{"compound": "Hf2TiSiC4", "space_group": "P3m1", "method": "MACE-MPA-0 (machine-learned potential)", "remark": "doubtful: it relaxed to a cell whose proportions differ from the given one's by over 8%; without LO-TO splitting", "maximum zone-center phonon frequency (no LO-TO splitting) [1/cm]": 663}
{"compound": "cubic Rh₃V", "space_group": "Pm3̄m, No. 221", "system": "In substitutional on vanadium, 1 out of 8", "method": "r2SCAN", "ΔE_sub [eV]": 0.6}
{"compound": "tetragonal Zn₆AuMn", "space_group": "P4/mmm, No. 123", "system": "Pd substitutional on Au, 1 out of 4", "method": "PBEsol+DMFT", "maximum long-time d-shell magnetic moment in the paramagnetic phase [μB]": 2.807, "largest unscreened (instantaneous) d-shell local moment [μB]": 3.054}
{"compound": "(100)-oriented tetragonal HfGe₂BiO₈ surface", "space_group": "I4̄m2, No. 119", "system": "d_slab = 6.8 Å", "method": "LDA", "density of electronic states g(E) within roughly 0.2 eV on either side of the Fermi level [states/eV per atom]": 0.210}
{"compound": "Al₃CoLa₃Si₂", "system": "thin film exposing the (101̄0) face, roughly 12 angstroms thick, using the ordered phase's crystallographic axes", "method": "rMS-RPBEl", "vacuum work function [eV]": 2.5}
{"compound": "(101̄1)-oriented rhombohedral PtRh surface", "space_group": "R3̄m, No. 166", "system": "d_slab = 4.7 Å", "method": "PBEsol", "calculated band gap [eV]": 0.0}
{"compound": "(001)-oriented tetragonal AlTi surface", "space_group": "I4₁/amd, No. 141", "system": "d_slab = 13.1 Å", "method": "MS-B86bl", "density of electronic states g(E) within roughly 0.2 eV on either side of the Fermi level [states/eV per atom]": 0.710}
{"compound": "trigonal Zn₃Cd₅S₈", "space_group": "P3m1, No. 156", "system": "neutral Zn vacancy defect (site 3 of 3), 48-atom supercell, elemental reference states", "method": "PBEsol", "E_f [eV]": 4.1}